When orthorhombic ordered PbGe1.5Si1.5 (space group Amm2) is calculated with SCAN, the density of states within about 0.4 eV of the Fermi level is 0.070 states/eV per atom.

We ran BEEF-vdW on orthorhombic ordered Ta0.5Nb1.5Ni (space group Amm2) (-0.8% biaxial strain in the (100) plane) and found that its volume is 15.7 Å³ per atom.